DFT results

With LAK, we obtain for Sr2InTaO6 (I4/m) an electron band mass of 0.68 m_0. Calculations on Sc2BiAlO6 (P-6m2) (at 16 GPa) with DFT (r2SCAN) (remark: doubtful) yield an electron band mass of 1.76 m_0.